Simulation summary

compound, space group, method, result, measured
GeSiAs2, Pm, r²SCAN, high-frequency dielectric constant ε∞ 5.08; min ω_opt(Γ) 11 1/cm; wavenumber of the highest vibrational mode at the Brillouin zone center with TO–LO splitting 511 1/cm; maximum principal static relative permittivity 7.0, -
rock-salt MgSe, Fm-3m, HSE06, high-frequency dielectric constant ε∞ 5.89; min ω_opt(Γ) 180 1/cm; wavenumber of the highest vibrational mode at the Brillouin zone center with TO–LO splitting 314 1/cm, electronic permittivity 5.9 (rock salt)
LiAl4O5(OH)3, Cm, r²SCAN, high-frequency dielectric constant ε∞ 2.85; min ω_opt(Γ) 47 1/cm; wavenumber of the highest vibrational mode at the Brillouin zone center with TO–LO splitting 2775 1/cm; mean polar phonon frequency 414 1/cm, -
ZnI2Cl, C2, r2SCANh, high-frequency dielectric constant ε∞ 3.73; min ω_opt(Γ) 26 1/cm; wavenumber of the highest vibrational mode at the Brillouin zone center with TO–LO splitting 293 1/cm, -
Li7Nb7WO24, R3, r2SCANh, high-frequency dielectric constant ε∞ 3.94; min ω_opt(Γ) 66 1/cm; wavenumber of the highest vibrational mode at the Brillouin zone center with TO–LO splitting 879 1/cm, -
CaMoO4 (calcium molybdenum oxide), I41/amd, HSE06, high-frequency dielectric constant ε∞ 3.06; min ω_opt(Γ) 83 1/cm; wavenumber of the highest vibrational mode at the Brillouin zone center with TO–LO splitting 973 1/cm, -
InGeP, Pmn21, r²SCAN, high-frequency dielectric constant ε∞ 12.18, -
HfTi2O6, P42/mnm, HSE06, high-frequency dielectric constant ε∞ 5.30; min ω_opt(Γ) -67 1/cm; wavenumber of the highest vibrational mode at the Brillouin zone center with TO–LO splitting 823 1/cm, -